DFT results

Ba2Sc2(B2O5)(BO3)2 in C2/c, No. 15 (at 300 K) was studied in r²SCAN, where its lattice contribution to the thermal conductivity equals 1.7 W/(m K), its lattice thermal conductivity without isotope scattering equals 1.8 W/(m K), its κph with boundary scattering for 100 nm grains equals 1.5 W/(m K), its lattice thermal diffusivity equals 0.79 mm²/s and its anharmonic phonon line width in % of frequency (heat-capacity-weighted average) equals 2.9.

serrabrancaite (MnPO4·H2O) (at 300 K) was studied in r2SCAN+U, where its median phonon group velocity (heat-carrying modes, minimum-κ direction) equals 1.9 km/s and its median lifetime of heat-carrying phonons along the direction of lowest thermal conductivity equals 7.8 ps.

Within r2SCAN with spin–orbit coupling, Co2CrIn in Fm-3m is found to have a magnetocrystalline anisotropy K of -0.18 MJ/m³ and a magnetocrystalline anisotropy energy of -0.020 meV per magnetic atom.

CuS on 4H-SiC(0001) was studied in r²SCAN, where its energy per unit interface area equals 0.43 J m⁻².

Y3AgAu2In3 in P-62m, No. 189 was studied in r²SCAN, where its magnitude of the Au quadrupole coupling constant equals 208 MHz and its position of the highest-frequency peak in the gold NQR spectrum equals 104 MHz.

Within r2SCAN with spin–orbit coupling, WMo2Se6 in P3m1, No. 156 (remark: The undoped crystal's own electrons and holes change the coefficient by 10 μV/K or more up to 10¹⁸ per cm³ at 900 K, and the second set's often at heavier doping and lower temperature too. Those values hang on the gap, and on giving electrons and holes the same relaxation time. r2SCAN usually makes a gap too narrow. HSE06 gives these bands a gap of 1.30 eV) is found to have a Seebeck coefficient along c at zero doping and T = 600 K of -711 uV/K and a Seebeck coefficient along c at zero doping and T = 900 K of -419 uV/K.

Au-197 Moessbauer spectrometry of MgZrAu in P63/mmc, No. 194 was studied in r²SCAN, where its quadrupolar splitting for Au equals -0.34 mm/s, its electric field gradient (EFG) Vzz at gold nuclei equals -3.20 ×10²¹ V/m² and its Au quadrupolar asymmetry parameter ηQ equals 0.00.

TaNbRhAu in P4mm, No. 99 was studied in r²SCAN, where its magnitude of the Au quadrupole coupling constant equals 141 MHz and its position of the highest-frequency peak in the gold NQR spectrum equals 70.7 MHz.